First-principles data

- rhombohedral AuSr<sub>2</sub>As [R3m, #160]: HSE effective mass of electrons 0.41 m₀